DFT results

PET-OMat-S (machine-learned potential) run on InScYZn (No. 216) finished: speed of sound (longitudinal, polycrystalline) = 4.207 km/s, vt (polycrystal) = 2.208 km/s, Debye temperature from elastic constants = 259.1 K
DFT-r2SCAN run on Ta2VW3 (No. 123), (1 1 0) surface, 4.5 Å thick layer finished: γ_surf = 3.09 J/m^2
DFT-PBEsol run on AlCoFe4, (110) thin film, thickness ≈ 8 Å finished: net magnetization = 1.80 Bohr magnetons per atom
BEEF-vdW run on Bi2O12S3 (No. 15), germanium substitutional on bismuth (GeBi), substitution level 1/4 (remark: doubtful: differences from other cells or methods may come from unequal k-meshes, smearings or other settings) finished: largest single-site spin moment (m_max) = 0.350 Bohr magnetons
HISS run on Nb3S5 (No. 1) finished: calculated HOMO-LUMO gap = 0.023 eV
DFT-PBEsol run on FLuO3Se (No. 11), (0 1 0) surface, 10.3 Å thick layer finished: EA = 3.15 eV
HISS run on AlMg4Sc5 (No. 123), (1 1 0) surface, 7.4 Å thick layer (remark: doubtful: it includes the strain energy of another functional's geometry) finished: γ_surf = 1.26 J/m^2
optB88-vdW run on GeInPd4Pt (No. 123) finished: density of electronic states g(E) within roughly 0.4 eV on either side of the Fermi level = 0.490 states/eV per atom
DFT-PBEsol run on SSc2Si, (11-20) thin film, roughly 7 Å in thickness, corresponding to a {110} face of the cubic parent finished: lattice parameter a = 6.366 Å, lattice constant b = 6.623 Å, mean nearest-neighbor separation = 2.551 Å, vertical height h between the lowest and highest atoms = 5.857 Å
PET-OMat-S (machine-learned potential) run on Au2BaGa2 (No. 139), (1 0 0) surface, 4.5 Å thick layer finished: γ_surf = 0.64 J/m^2
SevenNet-0 (machine-learned potential) run on Se6SnSr5 (No. 12) finished: lowest zone-centre optic mode frequency (negative when imaginary) = 39.76 cm^-1
DFT-PBEsol run on B12U (No. 225), (0 0 1) surface, 11.1 Å thick layer finished: density of electronic states g(E) within roughly 0.2 eV on either side of the Fermi level = 0.444 states/eV per atom
DFT-HSE06 run on GeO (No. 44) finished: calculated Eg (direct) = 3.331 eV, hole eff. mass (directional harmonic avg.) = 1.337 m₀
DFT-r2SCAN run on Mn3N (No. 187), (11-20) surface, 3.8 Å thick layer (remark: doubtful) finished: density of electronic states g(E) within roughly 0.2 eV on either side of the Fermi level = 0.277 states/eV per atom, DOS spin polarization near EF = 58.22 %, largest single-site spin moment (m_max) = 4.097 Bohr magnetons
DFT-r2SCAN run on RhBi2 (P21/c), (010) surface, 10.2 Å film finished: work function Φ = 4.34 eV
DFT-PBEsol run on La3Mn2O14Sb3 (No. 166), copper substitutional on manganese (CuMn) (8-fold site), substitution level 1/4 finished: net magnetic moment of the simulation cell (spin only) = 14 Bohr magnetons, largest single-site spin moment (m_max) = 4.081 Bohr magnetons
DFT-r2SCAN run on Sr2Pd3InSn4 (P-4m2), neutral Sn vacancy (site 3 of 3), 30-atom cell finished: average outward displacement of the defect's nearest neighbors = -0.214 Å, maximum displacement of a host atom from its unrelaxed position = 0.755 Å
DFT-PBEsol run on Ni2Pt7 (No. 162) finished: average volume per atom = 14.2 Å^3/atom
HISS run on Sn7Ti10 (No. 162), (11-20) surface, 8.1 Å thick layer finished: work function Φ = 4.08 eV
DFT-PBEsol run on Al3RhRu3Ti (No. 99) finished: bulk elastic modulus = 220 GPa
DFT-HSE06 run on Ba2Ga4PdPt3 (No. 21), tin substitutional on gallium (SnGa) (site 3 of 3), substitution level 1/12 finished: ΔE_sub = 0.05 eV
DFT-r2SCAN run on Al16Ir7Ti6 (No. 225), mercury substitutional on aluminum (HgAl) (13-fold site), substitution level 1/16 finished: density of electronic states g(E) within roughly 0.4 eV on either side of the Fermi level = 0.544 states/eV per atom
DFT-HSE06 run on CaF6GaLi (No. 149), neutral fluorine self-interstitial (F_i), 27-atom supercell finished: calculated largest energy gap near the Fermi level = 4.716 eV, calculated HOMO-LUMO gap = 4.067 eV, net magnetic moment of the simulation cell (spin only) = 1 Bohr magnetons, largest single-site spin moment (m_max) = 0.696 Bohr magnetons
PET-OMAD-S (machine-learned potential) run on alpha-Cr, substitutional gallium dopant (GaCr), substitution level 1/32 finished: ΔE_sub = 0.03 eV
DFT-PBEsol run on tetragonal CaO3Ti (remark: doubtful) finished: hole eff. mass (directional harmonic avg.) = 1.963 m₀
DFT-HSE06 run on BaAg2BSe4 (I-42m), neutral Ag vacancy, 32-atom cell finished: density of electronic states g(E) within roughly 0.4 eV on either side of the Fermi level = 0.307 states/eV per atom
DFT-PBEsol run on Cl6CsHgTl (No. 149) finished: calculated Eg (direct) = 2.127 eV
r²SCAN+SOC run on AlMg3Pt2Y3 (No. 189), (10-10) surface, 19.3 Å thick layer (remark: doubtful) finished: density of electronic states g(E) within roughly 0.2 eV on either side of the Fermi level = 0.672 states/eV per atom
r²SCAN+rVV10 run on V2Fe3Si (P63/mmc), (10-10) surface, 4.0 Å film (remark: doubtful) finished: work function Φ = 4.28 eV
optB88-vdW run on HfTi2N3 (P-1) finished: density of electronic states g(E) within roughly 0.4 eV on either side of the Fermi level = 0.422 states/eV per atom
DFT-HSE06 run on Co2Si2Y (No. 139), neutral yttrium monovacancy (VY), vs. pure elements, 25 atoms/cell (remark: doubtful: it includes the strain energy of another functional's geometry) finished: formation enthalpy = 5.32 eV
DFT-HSE06 run on In8Mg3Sr3 (No. 71) finished: E_form = -0.39 eV/atom